First-principles data

r2SCAN run on glassy InGaZnO₄, O atom (neighbours Ga at 1.84 Å (which has 4 O), Ga at 1.90 Å (4 O), In at 2.24 Å (4 O); 3.72 Å from the defect) at an O vacancy holding one H (charge 0; as H on metal; the missing O was bonded to 3 In and 1 Zn; nearest metals Zn at 1.8 Å, In at 1.9 Å, In at 2.3 Å, In at 2.3 Å and Ga at 3.5 Å) (remark: not checked against measurements; a learned potential made the glass; it may ionize in a larger cell; this form is never the stable one in HSE06) finished: ¹⁷O Fermi contact term = -61.7 MHz, ¹⁷O hyperfine tensor eigenvalue closest to zero = -56.0 MHz, ¹⁷O hyperfine principal value (intermediate in magnitude) = -56.1 MHz, largest-magnitude principal value of the ¹⁷O hyperfine tensor = -72.8 MHz